DFT results

1. BaAu$_{2}$GeSe$_{3}$S (space group P1, triclinic): r²SCAN and r²SCAN+rVV10 high-frequency dielectric constant 7.08, vibrational part of the static dielectric constant 5.65, refr. index 2.66, birefringence 0.341, R (below E$_{g}$) 0.206, electronic contribution to the polarizability 34.3 Å³ per formula unit